1. S3 Se1 Zn4 (P-43m, #215), Mn_Zn, an ordered alloy: HSE06 (remark: this method missed its lab check) only stable charge 0.00 e
2. ZnTe (F-43m), Cd on Zn's site: r2SCAN+rVV10 with HSE06 band edges only stable charge 0.00 e